Calculated properties

aqueous [Cu(CN)₂(H₂O)]⁻ ion, T-shaped, singlet, ligand bound by 2 C; ligand, in any protonation state: cyanide | ωB97M-V/SMD//B3LYP-D4 with no outer waters | E_HOMO -8.971 eV | LUMO energy level (E_LUMO, potentially a diffuse state) 1.038 eV | ΔG_solv (implicit solvent) -223.1 kJ mol⁻¹ | dipole moment about the center of mass 6.51 D